orthorhombic Al2 As3 Ga1 in Imm2, orthorhombic, at a pressure of 3 GPa; r²SCAN; volume 22.0 Å^3/atom
tetragonal Mg1 Pd3 in I4/mmm, tetragonal; HSE06; density of electronic states g(E) within roughly 0.2 eV on either side of the Fermi level 0.265 states/eV per atom; mean Fermi velocity ⟨vF⟩ 4.157 10⁵ m/s
orthorhombic Lu1 O3 Y1 in Pnma, orthorhombic, biaxially strained by +3% in the (001) plane; r²SCAN; calculated direct band gap 4.796 eV
monoclinic Al1 Lu2 O6 Sn3 in C2/m, monoclinic; HSE06; E_form -2.29 eV atom⁻¹
tetragonal Cu1 Ga3 Sb2 Se2 in P-4m2, tetragonal, cell parameters taken from CuGa3As2Se2; PET-OMat-S (machine-learned potential) (remark: without LO-TO splitting); ω_max(Γ) 264 cm-1
FeCo3Mn4 in Im-3m; MEAM (force field); volume 11.5 Å^3/atom
triclinic As3 B6 P1 Sb2 in P1, triclinic; PET-OMat-S (machine-learned potential); volume 14.9 Å^3/atom
hexagonal Ga3 Ge2 Y3 Zn1 in P-62m, hexagonal; OFR2; density of electronic states g(E) within roughly 0.2 eV on either side of the Fermi level 0.339 states/eV per atom
trigonal Cd2 I6 Mn1 in P-31m, trigonal; rVV10; E_form -0.85 eV atom⁻¹
cubic Cu1 Lu1 Pd1 Sn1 in F-43m, cubic; HSE12s; second-order elastic constant C44 51.32 GPa; Poisson's ratio from the Hill-averaged bulk and shear moduli 0.362; longitudinal acoustic velocity (polycrystalline average) 3.782 km s⁻¹; polycrystalline transverse sound velocity 1.761 km s⁻¹; elastic-constant Debye temperature TD 224.2 K
orthorhombic Ag1 Au3 La1 in Imm2, orthorhombic; mBEEF (remark: doubtful: the cell and its end members may not have kept one structure); enthalpy of mixing ΔH_mix from the I4/mmm end members LaAu4 and LaAg4 -27.90 meV per atom
rhombohedral Cd1 Cl6 In2 Pb1 in R3, rhombohedral; PET-MAD-S 1.6 (machine-learned potential) (remark: without LO-TO splitting); ω_max(Γ) 262 cm-1
tetragonal Co1 Mn4 Pd1 V6 in I4/mmm, tetragonal; LDA; density of electronic states g(E) within roughly 0.4 eV on either side of the Fermi level 0.958 states/eV per atom; near-EF spin polarization 1.42 %; largest local magnetic moment (spin contribution) 0.645 Bohr magnetons
rhombohedral Mo3 S5 Se1 in R3, rhombohedral; HSE06; calculated bandgap 1.15 eV
monoclinic C1 Ge6 Sn1 in Cm, monoclinic; optB86b-vdW (remark: doubtful: it includes the strain energy of another functional's geometry); E_form 0.29 eV atom⁻¹
rhombohedral Au2 Ga1 Sb1 in R-3m, rhombohedral; HSE06 (remark: doubtful: it includes the strain energy of another functional's geometry); E_form -0.03 eV atom⁻¹